At the RPA@r²SCAN level, TaSiGe (space group Fmm2, no. 42) shows a mixing energy relative to TaGe2 and TaSi2 in the I4/mmm structure of 16.07 meV per atom.